Computed values

1. interstitial O near the interface of amorphous HfO2 on amorphous InGaZnO4, 1.8 Å into the amorphous HfO2 from interface 1, bonded to 3 Hf at charge +2, bonded to 1 Ga + 2 Hf + 1 In at charge -2: HISS (remark: one site in one model; shallow levels aren't counted; a charge that is stable in HSE06 wasn't tried in r2SCAN; the defect moves or rebonds away from this site; its depth differs with its charge) thermodynamically stable charge state with EF at the valence band maximum of amorphous InGaZnO4 2 e, equilibrium defect charge in the n-type limit, EF = EC of amorphous InGaZnO4 -2 e
2. C adatom on Ru(0001) precovered with 3.9 N atoms per nm², in-plane cell area 1.02 nm²: RPBE//rev-vdW-DF2 (remark: the same calculation in rev-vdW-DF2 missed its lab check on clean surfaces; the layer rearranges into a higher form than its reference, and a lower one may exist; the search may have missed a lower arrangement of the layer) formation energy referenced to gas-phase CH4 and H2 2.33 eV, coverage-induced change in adsorption energy from the clean surface (positive if weaker) 0.87 eV
3. W(110) with 5.3 Cl/nm² on the terrace, etch step *WO2Cl + *Cl → WO2Cl2(g) (the W is an adatom, and takes Cl from the terrace), surface area of 1.13 nm² per cell: rev-vdW-DF2//r2SCAN+rVV10 (remark: not checked against measurements; a higher saddle may lie on the way) activation energy barrier 1.01 eV, barrier for the reverse step, starting from the adsorbed products 0.10 eV, overall activation energy with desorption included, taken as the largest climb from any state to a later one 4.00 eV
4. the gas-phase silylation WO2Cl2 + Si2H6 → WO2(SiH3)Cl + SiH3Cl: PBE0-D3(BJ)//ωB97X-D3(BJ) (remark: not checked against measurements; DFT didn't confirm the whole path; part of the path wasn't followed, so the barrier may be higher) singlet TS enthalpy at 298 K with respect to the isolated reactants 130.3 kJ mol⁻¹
5. free-standing slab model of the (011) surface of polar orthorhombic Pmn2_1 HfO2 containing 5 cation layers, indexed on a 3.4 × 5.1 × 3.8 Å cell, with 2 H2O taken up on each face per 43 Å² cell, faces named by its polarization as cut: LDA on r2SCAN+rVV10 geometries (remark: the same calculation in r2SCAN+rVV10 missed its lab check; the film left that phase as it relaxed, and what it became depends on the search; rough, as the bare film leaves this phase) adsorption energy per H2O relative to the bare film (negative if favorable) -1.752 eV
6. (In, Ta) co-doped SrTiO3 perovskite (1 In and 1 Ta on Ti sites per 4 f.u.), lowest-energy configuration found, zero stress, space group P1, pseudocubic axes a ≤ b ≤ c, single-domain response at 0 K and constant strain: PBEsol (remark: the same calculation in r2SCAN+rVV10 missed its lab check; the cell is polar, so this may be a frozen ferroelectric's response; omits the quantum motion that keeps real SrTiO3 non-polar) avg. static dielectric constant κ 63.6, static κ along the a axis 47.9, static dielectric tensor component εbb 61.6, εc(0) 81.3
7. CN + I⁺ + 2e⁻ channel in the electron ionization of gas-phase ICN, parent molecule: cyanogen iodide: r2SCAN-D4//ωB97X-D3(BJ) 0 K thermochemical limit for the reaction 13.71 eV
8. grain-boundary Al in fcc Cu, S11 (113)[1-10] symmetric tilt boundary, solute coverage of one atom per 0.85 nm²: r²SCAN (remark: this method missed its lab check) minimum segregation energy over all sites, relative to a substitutional site in bulk Cu (negative if bound) -0.10 eV